vdW-DF2 gives 1,2,4-triazole adsorbed on bare Mo(110) (intact molecule, surface coverage 0.89 nm^-2) a shortest bond from adsorbate N to surface Mo of 2.23 Å.